diamond cubic elemental silicon, selenium on a lattice site, charge +1, spin 1/2, about Td symmetry, nucleus: Si with 4 Si at 2.35 to 2.36 Å, 3.71 Å from the atom with the most spin, mean of 12 alike
functional: DD-PBE0 on HSE06 geometries
remark: the isotropic part lacks core polarization
Si-29 contact hyperfine constant: -8.85 MHz
silicon-29 dipolar hyperfine coupling constant (A∥ − A$_{iso}$)/2: -0.53 MHz